Computed values

r²SCAN predicts that PtPdCoV (I-4m2) has a free-carrier plasma frequency of 3.90 eV, a root-mean-square Fermi velocity of 3.99 ×10⁵ m/s, a ρλ of 14.6 ×10⁻¹⁶ Ω m², a minimum plasma frequency of 3.90 eV, a maximum plasma frequency of 3.91 eV and a resistivity × MFP along the best axis of 13.8 ×10⁻¹⁶ Ω m².